DFT results

- Ga6Al2P7As in P3m1, neutral P antisite on the Ga site (P_{Ga}) (site 2 of 6), 48 atoms/cell: HSE06@PBE calculated gap between filled and empty levels 0.603 eV
- zinc-blende InSb, neutral In antisite on the Sb site (In_{Sb}), 32 atoms/cell: PBE calculated gap between filled and empty levels 0.000 eV
- BiBr3 in P-31m, Te incorporated on the Br sublattice (Te_{Br}), x_Te = 8.33%: PBE0@PBE calculated gap between filled and empty levels 2.034 eV, net spin moment of the cell 1 μB, largest spin moment on one atom 0.358 μB
- hexagonal WSi2, Mo incorporated on the W sublattice (Mo_{W}), 1 out of 9: r2SCAN calculated gap between filled and empty levels 0.081 eV
- BiSb3STe5 in Cm, neutral Te vacancy (V_{Te}) (site 3 of 5), 30 atoms/cell: PBE+D3 calculated gap between filled and empty levels 0.167 eV
- NaVO2 in C2/m, neutral O vacancy (Vac_{O}), 36-atom supercell under +1.5% (001) biaxial strain ({0001} of the parent hexagonal lattice): WC (remark: not the ground state) calculated gap between filled and empty levels 0.000 eV
- Si4Ge3Sn in P1: PBEsol calculated gap between filled and empty levels 0.179 eV
- Al7As4Sb3 in R3m, Si incorporated on the Al sublattice (Si_{Al}) (site 6 of 7), 1 out of 21: PBE calculated gap between filled and empty levels 0.000 eV
- ordered InP0.5As0.5 in Pm, neutral P antisite on the In site (P_{In}) (site 6 of 6), 24 atoms/cell: PBE calculated gap between filled and empty levels 0.000 eV
- AlGaNP in R3m, Si substituting for P, 1 in 7: HSE06+D4 calculated gap between filled and empty levels 0.000 eV
- ordered Ge0.25Si0.75 in P2_1/m, P incorporated on the Ge sublattice (P_{Ge}) (next to 3 Ge and 1 Si), x_P = 12.5%: PBE calculated gap between filled and empty levels 0.000 eV
- kesterite Cu2ZnSnSe4, Pd incorporated on the Cu sublattice (Pd_{Cu}) (site 1 of 2), 1 out of 8: PBE calculated gap between filled and empty levels 0.000 eV
- tetradymite-type Sb2SeTe2 in R-3m, neutral Se interstitial, under +2% of biaxial strain in the (0001) plane, 35-atom cell: PBE+D3 calculated gap between filled and empty levels 0.054 eV
- MnAlO3 in P-1, F incorporated on the O sublattice (F_{O}) (site 2 of 3), 1 out of 18: HSEsol calculated gap between filled and empty levels 2.215 eV, net spin moment of the cell 1 μB, largest spin moment on one atom 4.012 μB
- AlBNP in P-6m2, Si incorporated on the Al sublattice (Si_{Al}), 1 out of 9: PBE+D3(BJ) (remark: doubtful: the moment doesn't fit the electron count, so bands are partly filled on this k-mesh) calculated gap between filled and empty levels 0.000 eV
- ordered In0.5Ga0.5As in Cm, S incorporated on the As sublattice (S_{As}) (site 6 of 6), x_S = 8.33%: r2SCAN calculated gap between filled and empty levels 0.000 eV
- ordered Si0.5Ge0.5O2 in Pnc2, vanadium incorporated on the Ge sublattice, 1 out of 4: HSE06 calculated gap between filled and empty levels 2.874 eV, net spin moment of the cell 1 μB, largest spin moment on one atom 0.983 μB
- Sn3N4 in P31c, neutral Sn vacancy (V_{Sn}) (site 2 of 2), 28 atoms/cell: PBEsol calculated gap between filled and empty levels 0.000 eV
- LuScSi2O7 in C2, N substituting for O (site 4 of 4), 1 in 21: PBEsol0 calculated gap between filled and empty levels 3.910 eV, net spin moment of the cell 1 μB, largest spin moment on one atom 0.537 μB
- galena (PbS) in Fm-3m, neutral S antisite on the Pb site (S_{Pb}), 32 atoms/cell: HSEsol calculated gap between filled and empty levels 0.353 eV, net spin moment of the cell 1.997 μB, largest spin moment on one atom 0.622 μB
- InAlPSb in R3m, neutral Al vacancy (V_{Al}), 28 atoms/cell: mBJ calculated gap between filled and empty levels 0.000 eV
- MgSiO3 in C2/m, neutral Si vacancy (V_{Si}), 30 atoms/cell: PBEsol calculated gap between filled and empty levels 0.000 eV
- C, N on a lattice site (N_{C}) in a sheet, 1 out of 32: r2SCAN (remark: doubtful: the moment doesn't fit the electron count, so bands are partly filled on this k-mesh) calculated gap between filled and empty levels 0.000 eV
- beta-GaSe, In incorporated on the Ga sublattice (In_{Ga}), 1 out of 16: HSE06@PBE calculated gap between filled and empty levels 1.563 eV